DFT results

Crystal & Symmetry & Case & Theory & Remark & Result & experiment \\
\hline
PbSi & P6$_3$mc & - & PET-OMAD-S (machine-learned potential) & - & energy relative to the I$\bar{4}$m2 phase -48.48 meV per atom & - \\
ZrS$_3$ & P2$_1$/m & using the TiS$_3$ cell parameters & hybrid DFT (HSE06) & doubtful: the step to a band edge, which was taken from another method's bands, may not hold here & calculated electronic band gap 0.96 eV & unstrained ZrS3 (monoclinic, P21/m): optical gap = 2.17 eV (single crystal, optical transmission) \\
Pb$_2$CaTa$_3$O$_9$ & P4/mmm & +1% (001) biaxial strain & PET-MAD-S 1.6 (machine-learned potential) & - & E(ε) − E(0) 3.238 meV per atom; average of the two in-plane principal stresses (tension taken as positive) 3.888 GPa & - \\
Ni$_2$GeSi & P2$_1$ & - & DFT (PBE) & - & ΔE$_f$ -0.21 eV/atom & - \\